First-principles data

Calculations on stannite-type Cu2HgGeS4 ((001) in-plane biaxial strain of +2.25%) with PBEsol (remark: without LO-TO splitting) yield a top optical phonon of 357 cm-1.